Calculated properties

According to r2SCAN meta-GGA, YSiF7 (P2_1, monoclinic) has a calculated electronic band gap Eg in the nonpolar reference state of 8.53 eV. According to r2SCAN meta-GGA, β-ZnP2O6 has a calculated electronic band gap Eg in the nonpolar reference state of 5.37 eV. At the r2SCAN meta-GGA level, AlCuLa2S5 (Cmc2_1, orthorhombic) shows a calculated electronic band gap Eg in the nonpolar reference state of 1.08 eV. According to r²SCAN+rVV10, SnBa4S5 (I4, tetragonal) has a calculated electronic band gap Eg in the nonpolar reference state of 1.94 eV. According to r2SCAN meta-GGA, Be4NaSbO7 (P6_3mc, hexagonal) has a calculated electronic band gap Eg in the nonpolar reference state of 0.73 eV. According to r²SCAN+rVV10, CoK6S4 (P6_3mc, hexagonal) has a calculated electronic band gap Eg in the nonpolar reference state of 1.41 eV. At the r2SCAN meta-GGA level, TlBO2 (P4_1, tetragonal) shows a calculated electronic band gap Eg in the nonpolar reference state of 3.18 eV. At the r²SCAN+rVV10 level, NbTaBaS6 (P3, trigonal) shows a calculated electronic band gap Eg in the nonpolar reference state of 1.39 eV. According to r2SCAN meta-GGA, CaZn2TeO6 (R3) has a calculated electronic band gap Eg in the nonpolar reference state of 3.09 eV. At the r²SCAN+U level, VTaMg2O6 (R3, rhombohedral) shows a calculated electronic band gap Eg in the nonpolar reference state of 1.50 eV. According to r2SCAN meta-GGA, ZnBaGeO4 (P6_3, hexagonal) has a calculated electronic band gap Eg in the nonpolar reference state of 3.45 eV. At the r²SCAN+rVV10 level, SnAu2S3 (Cmc2_1, orthorhombic) shows a calculated electronic band gap Eg in the nonpolar reference state of 0.16 eV.